Computed values

* Sr<sub>2</sub>AgIn<sub>7</sub> in P-4m2: r2SCAN hyperbolic bandwidth 0.00 eV, avg. Im ε<sub>inter</sub> for λ from 800 to 2500 nm 31